DFT results

S substituting for Co at the coincidence interface of B20 CoSi(001) with two sheets of graphene, most stable site, one solute atom per 0.77 nm², matched at 4:15 surface cells, rotated by 15°, graphene strained by 0.8% and -3%
functional: r2SCAN+rVV10
remark: an idealized interface, with no sites tried inside the graphene; may not be fully relaxed; the host has moments that may be an artifact; the interface was relaxed in a higher electronic state
r_min(S–Co) measured from the solute: 2.19 angstrom
r_min(S–Si) measured from the solute: 2.22 angstrom
r_min(S–C) measured from the solute: 2.83 angstrom
Bader charge on the S solute atom: -1.13 e
Voronoi volume of the S solute: 18.4 Å3